DFT results

At the RPBE on rescaled r2SCAN geometries level, a free-standing 0.45 nm diameter [001] nanowire of Pt2Si (I4/mmm) (6 atoms per repeat, as Pt4Si2) (remark: this method missed its lab check on elements' work functions; partly reconstructed from the ideal cut; counted from a Fermi level inside its gap) shows a work function of 4.49 eV.
According to r2SCAN meta-GGA, a free-standing 0.84 nm thick (100) film of Cu3Al (Pmmn) (with the a axis shorter than b, 4 atomic layers) (remark: this method missed its lab check on elements' work functions) has a work function of 4.86 eV.
According to r2SCAN+rVV10, bare Ru(10-10) following hydrogen adsorption, 17.4 × 10¹⁴ cm⁻² H added (surface area of 0.92 nm² per cell) (remark: r2SCAN+rVV10's magnetism here may be an artefact; this method missed its lab check on level shifts) has a work function of 5.20 eV and a change in work function from the unmodified surface of 0.34 eV.
At the r2SCAN+rVV10 level, initially adsorbate-free CoSi$_{2}$(111) with an outermost Si-Co-Si trilayer, bearing 3.6 adsorbed I atoms per nm² (surface area of 1.10 nm² per cell) shows a work function of 4.69 eV and a change in work function from the unmodified surface of -0.64 eV.
According to rev-vdW-DF2, an adlayer of Cp on Al/Cu-terminated θ-CuAl2(101) (in-plane cell area 1.41 nm²) (remark: the surface itself rearranges) has a work function (5.0 per nm²) of 4.28 eV and a mean Bader charge per adsorbate (5.0 per nm²) of -0.63 e.
At the r2SCAN meta-GGA level, a free-standing [2-1-10] NW (diameter 0.64 nm) of rhenium (P6$_{3}$/mmc) (6 atoms per unit cell) (remark: this method missed its lab check on elements' work functions) shows a work function of 4.28 eV.
At the PBEsol on rescaled r2SCAN geometries level, a free-standing 0.47 nm diameter [110] nanowire of Al3Ti (I4/mmm) (D022 structure, 6 atoms per repeat, as Al4Ti2) (remark: this method missed its lab check on elements' work functions; partly reconstructed from the ideal cut; counted from a Fermi level inside its gap) shows a work function of 4.04 eV.
At the r2SCAN meta-GGA level, a free-standing [2-1-10] NW (diameter 1.16 nm) of titanium (P6$_{3}$/mmc) (18 atoms per unit cell) (remark: this method missed its lab check on elements' work functions; partly reconstructed from the ideal cut; magnetic here, unlike the bulk, perhaps spuriously) shows a work function of 3.76 eV.
At the RPBE//r2SCAN+rVV10 level, bare Ir(100) following nitrogen adsorption, 0.9 × 10¹⁴ cm⁻² N added (surface area of 1.18 nm² per cell) (remark: r2SCAN+rVV10 missed its lab check on level shifts) shows a work function of 5.40 eV and a change in work function from the unmodified surface of 0.00 eV.
At the r2SCAN+rVV10 level, bare Ag(111) following hydrogen adsorption, 6.9 × 10¹⁴ cm⁻² H added (surface area of 0.86 nm² per cell) (remark: this method missed its lab check on level shifts) shows a work function of 4.74 eV and a change in work function from the unmodified surface of 0.23 eV.
According to r2SCAN+rVV10, initially bare NbN(100), after replacing 5.2 N per nm² by 3 Cl each (0.78 nm² cell) (remark: a rebuilt layer, which a real surface needn't reach; the slab may be too thin) has a work function of 5.51 eV and a change in work function from the unmodified surface of 2.33 eV.
At the r2SCAN+rVV10 level, initially bare Pd(111), after adsorbing 15.3 Br per nm² (0.79 nm² cell) (remark: a rebuilt layer, which a real surface needn't reach; its electronic state is in doubt; r2SCAN+rVV10's magnetism here may be an artefact; this method missed its lab check on level shifts) shows a work function of 5.59 eV and a change in work function from the unmodified surface of 0.33 eV.
According to r2SCAN+rVV10, initially bare W(110), after adsorbing 7.1 N per nm² (0.85 nm² cell) (remark: this method missed its lab check on level shifts) has a work function of 5.37 eV and a change in work function from the unmodified surface of 0.43 eV.
According to rev-vdW-DF2, an adlayer of HfCp on Si-terminated HfSi(210) (axes b < c < a) (in-plane cell area 2.14 nm²) (remark: lies above a mixture of thinner and denser layers in rev-vdW-DF2) has a work function (2.8 per nm²) of 3.31 eV and a mean Bader charge per adsorbate (2.8 per nm²) of 0.30 e.
At the RPBE//r2SCAN+rVV10 level, Br/ZrN(100) with 4.8 Br atoms nm⁻² adsorbed on the originally clean surface (surface area of 0.84 nm² per cell) shows a work function of 5.34 eV and a change in work function from the unmodified surface of 3.21 eV.
According to rev-vdW-DF2, an adlayer of atomic P on Al/Ru-terminated RuAl(110) (1.01 nm² cell) has a work function (1.0 per nm²) of 4.96 eV, a mean Bader charge per adsorbate (1.0 per nm²) of -0.38 e, a work function (3.9 per nm²) of 5.12 eV, a mean Bader charge per adsorbate (3.9 per nm²) of -0.37 e, a work function (5.9 per nm²) of 5.24 eV and a mean Bader charge per adsorbate (5.9 per nm²) of -0.31 e.
At the r2SCAN meta-GGA level, a freestanding 0.78 nm (10-10) film of tantalum disilicide (P6$_{2}$22) (11-layer slab, Si-terminated on both sides, outermost Si–Si interlayer spacing 0.66 Å before relaxation) (remark: this method missed its lab check on elements' work functions) shows a work function of 4.50 eV.
At the r2SCAN meta-GGA level, a freestanding 2.99 nm (111) film of hafnium nitride (Fm-3m) (23-atomic-layer slab with two Hf-terminated surfaces) (remark: this method missed its lab check on elements' work functions) shows a work function of 4.61 eV.
According to rev-vdW-DF2, an adlayer of OH on the Al-terminated (110) facet of ZrAl$_{3}$ in the D0₂₃ structure (in-plane cell area 1.47 nm²) has a work function (0.7 per nm²) of 4.01 eV, a mean Bader charge per adsorbate (0.7 per nm²) of -0.94 e, a work function (2.0 per nm²) of 3.67 eV and a mean Bader charge per adsorbate (2.0 per nm²) of -0.95 e.
According to PBEsol on rescaled r2SCAN geometries, a freestanding 1.1 nm (001) film of zirconium disilicide (Cmcm) (6-atomic-layer-thick film) (remark: this method missed its lab check on elements' work functions) has a work function of 4.35 eV.
At the r2SCAN+rVV10 level, single Cd atom on freestanding 1T-TiS$_{2}$ monolayer with two S vacancies at nearest sites on opposite faces (adsorption geometry, 46-atom sheet under periodic boundary conditions) shows a work function (on the atom's side) of 5.24 eV.
According to rev-vdW-DF2, an adlayer of CuCp on Al/Cu-terminated η2-CuAl(001) (axes b < c < a) (in-plane cell area 1.48 nm²) has a work function (4.7 per nm²) of 4.54 eV and a mean Bader charge per adsorbate (4.7 per nm²) of -0.60 e.
At the PBEsol on rescaled r2SCAN geometries level, a free-standing [110] NW (diameter 0.78 nm) of ditungsten nitride (I4$_{1}$/amd) (24 atoms/cell, cell formula W$_{16}$N$_{8}$) (remark: this method missed its lab check on elements' work functions; partly reconstructed from the ideal cut) shows a work function of 4.50 eV.
At the rev-vdW-DF2 level, an adlayer of NO on Si/Ti-terminated Ti5Si3(0001) (1.44 nm² cell) (remark: the surface itself rearranges; at best metastable in rev-vdW-DF2; the program warned about an electronic state) shows a work function (8.3 per nm²) of 5.89 eV and a mean Bader charge per adsorbate (8.3 per nm²) of -1.48 e.
At the PBEsol on rescaled r2SCAN geometries level, a free-standing [100] NW (diameter 0.83 nm) of OsAl (Pm-3m) (12 atoms/cell, cell formula Al$_{6}$Os$_{6}$) (remark: this method missed its lab check on elements' work functions) shows a work function of 4.35 eV.
According to RPBE//r2SCAN+rVV10, initially bare Rh(100), after adsorbing 27.9 H per nm² (1.15 nm² cell) (remark: r2SCAN+rVV10 missed its lab check on level shifts; r2SCAN+rVV10's magnetism here may be an artefact) has a work function of 4.74 eV and a change in work function from the unmodified surface of -0.19 eV.
At the RPBE//r2SCAN+rVV10 level, bare Al(100) following iodine adsorption, 9.4 × 10¹⁴ cm⁻² I added (surface area of 1.27 nm² per cell) (remark: a rebuilt layer, which a real surface needn't reach; r2SCAN+rVV10 missed its lab check on level shifts) shows a work function of 4.91 eV and a change in work function from the unmodified surface of 0.67 eV.
At the RPBE on rescaled r2SCAN geometries level, a freestanding 2.45 nm (0001) film of ditantalum nitride (P-3m1) (15 atomic layers, Ta termination top and bottom, bulk-truncated d$_{12}$(Ta–N) = 1.26 Å) (remark: this method missed its lab check on elements' work functions) shows a work function of 4.76 eV.
At the rev-vdW-DF2 level, one Sr atom on free-standing monolayer 1H-TaS2 with O in place of one S of the upper face (where it lands from above, in a periodic sheet of 48 atoms) shows a work function (on the atom's side) of 4.56 eV.
According to r2SCAN meta-GGA, a freestanding 4.06 nm (110) film of ScAl (Pm-3m) (17-atomic-layer-thick film) (remark: this method missed its lab check on elements' work functions) has a work function of 3.69 eV.
According to RPBE on rescaled r2SCAN geometries, a free-standing 4.88 nm thick (100) film of PtAl (P213) (40 atomic layers, both faces Al/Pt-terminated and cut 0.92 Å above the next Al/Pt layer) (remark: this method missed its lab check on elements' work functions) has a work function of 4.40 eV.
According to rev-vdW-DF2, MoO$_{2}$-covered Mo(321) (in-plane cell area 1.11 nm²) (remark: lies above a mixture of thinner and denser layers in rev-vdW-DF2) has a work function (6.3 per nm²) of 5.26 eV and a mean Bader charge per adsorbate (6.3 per nm²) of -1.11 e.